CsCl-type TlI (Pm-3m)
functional: DFT (PBE)
theoretical smallest direct gap: 2.10 eV
measured: TlI (Cmcm): band gap 2.8 eV